First-principles data

We ran r2SCAN+D3(BJ) on Se2 Te4 Zr3 (space group #164) (under biaxial strain of -0.75% in the (0001) plane) and found that its relative change in the (0001) interplanar spacing is 0.365 %.